When Cu3Au-type Pt3In is calculated with LDA, the electronic DOS in a window of about ±0.2 eV centered on the Fermi energy is 0.785 states/eV per atom and the mean Fermi speed is 3.802 10⁵ m/s.
We ran PBEsol on trigonal SrHfBr2 (space group P-3m1) (constrained to the SrHfI2 lattice) and found that its electronic DOS in a window of about ±0.2 eV centered on the Fermi energy is 0.662 states/eV per atom and its mean Fermi speed is 3.180 10⁵ m/s.
When rocksalt CrN (space group Fm-3m) (-3% uniaxial deformation along [111]) is calculated with r²SCAN (remark: not the ground state; doubtful: the average over energy may be far from the value at the Fermi level itself, and can even change the other way), the electronic DOS in a window of about ±0.2 eV centered on the Fermi energy is 0.407 states/eV per atom.
When TiVO4 (space group I-4m2) is calculated with PBEsol, the electronic DOS in a window of about ±0.2 eV centered on the Fermi energy is 0.517 states/eV per atom, the spin polarization near E_F is 89.01 % and the highest spin magnetic moment among all atomic sites is 0.900 μB.
When orthorhombic ordered Hf0.5Ti0.5Si2 (space group Amm2) is calculated with AM05, the electronic DOS in a window of about ±0.2 eV centered on the Fermi energy is 0.234 states/eV per atom.
We ran PBE on trigonal PtRu2 (space group P-3m1) and found that its electronic DOS in a window of about ±0.2 eV centered on the Fermi energy is 1.031 states/eV per atom and its mean Fermi speed is 5.209 10⁵ m/s.
We ran GFN1-xTB (tight binding) on GeSi3C4 (space group Pmm2) (-3% biaxial strain in the (001) plane, other dimensions held) and found that its electronic DOS in a window of about ±0.2 eV centered on the Fermi energy is 0.352 states/eV per atom, its strain-induced change in total energy is 22.58 meV/atom and its mean in-plane stress (negative in compression) is -5.428 GPa.
When hexagonal AlSn (space group P-6m2) (-3% uniaxial deformation along [0001]) is calculated with r²SCAN, the electronic DOS in a window of about ±0.2 eV centered on the Fermi energy is 0.325 states/eV per atom and the applied uniaxial stress (σ > 0 for tension) is -4.345 GPa.
When PdPt3Ge2Si2 (space group Pm) (+1.2% biaxial strain in the (001) plane) is calculated with LDA, the electronic DOS in a window of about ±0.2 eV centered on the Fermi energy is 0.259 states/eV per atom.
When RbCo2As2 (space group I4/mmm) is calculated with r²SCAN, the electronic DOS in a window of about ±0.2 eV centered on the Fermi energy is 0.443 states/eV per atom.
When tetragonal P2O2Te (space group I4/mmm) is calculated with PBEsol, the electronic DOS in a window of about ±0.2 eV centered on the Fermi energy is 0.233 states/eV per atom.
When tetragonal KIn2CAs (space group P4mm) (constrained to the KIn2CP lattice) is calculated with PBE (remark: doubtful), the electronic DOS in a window of about ±0.2 eV centered on the Fermi energy is 0.160 states/eV per atom.
We ran LDA on rhombohedral PbTaCSn (space group R3m) and found that its electronic DOS in a window of about ±0.2 eV centered on the Fermi energy is 0.503 states/eV per atom and its mean Fermi speed is 6.341 10⁵ m/s.
When tetragonal ordered Ta0.5Nb1.5CN (space group I4/mmm) is calculated with vdW-DF-cx, the electronic DOS in a window of about ±0.2 eV centered on the Fermi energy is 0.422 states/eV per atom.
When rhombohedral MgSnO2 (space group R-3m) (constrained to the MgZnO2 lattice) is calculated with PBE, the electronic DOS in a window of about ±0.2 eV centered on the Fermi energy is 0.085 states/eV per atom.
We ran PBE on Ti2TaNbN4 (space group P2/m) (at 4 GPa) and found that its electronic DOS in a window of about ±0.2 eV centered on the Fermi energy is 0.433 states/eV per atom.
We ran PBE on cubic NbMn2Al (space group Fm-3m) and found that its electronic DOS in a window of about ±0.2 eV centered on the Fermi energy is 0.760 states/eV per atom, its mean Fermi speed is 2.288 10⁵ m/s, its spin polarization near E_F is -97.38 % and its highest spin magnetic moment among all atomic sites is 1.179 μB.
When tetragonal Cu2NF (space group P-4m2) (at p = 5 GPa) is calculated with r2SCAN+rVV10, the electronic DOS in a window of about ±0.2 eV centered on the Fermi energy is 0.301 states/eV per atom and the mean Fermi speed is 3.710 10⁵ m/s.
We ran PBEsol on MoCrSi2 (space group P21) (-2.4% biaxial strain in the (001) plane, other dimensions held) and found that its electronic DOS in a window of about ±0.2 eV centered on the Fermi energy is 0.849 states/eV per atom and its mean in-plane stress (negative in compression) is -14.11 GPa.
When HgGeSb2 (space group R3m) (+0.8% uniaxial strain along [0001]) is calculated with r2SCAN+SOC, the electronic DOS in a window of about ±0.2 eV centered on the Fermi energy is 0.275 states/eV per atom.
When cubic Ti4C3N (space group Pm-3m) (-1.5% uniaxial deformation along [001]) is calculated with LDA, the electronic DOS in a window of about ±0.2 eV centered on the Fermi energy is 0.215 states/eV per atom, the strain-induced change in total energy is 4.030 meV/atom and the applied uniaxial stress (σ > 0 for tension) is -9.286 GPa.
When tetragonal CoNiGeSi (space group P4mm) ((100) biaxial strain, ε = +3%) is calculated with WC, the electronic DOS in a window of about ±0.2 eV centered on the Fermi energy is 0.518 states/eV per atom and the mean Fermi speed is 3.222 10⁵ m/s.
When Sr2CuWS6 (space group Fm-3m) is calculated with RPBE, the electronic DOS in a window of about ±0.2 eV centered on the Fermi energy is 0.521 states/eV per atom.
When trigonal W2MoCrN4 (space group P3m1) is calculated with LDA (VWN) (remark: doubtful), the electronic DOS in a window of about ±0.2 eV centered on the Fermi energy is 0.478 states/eV per atom.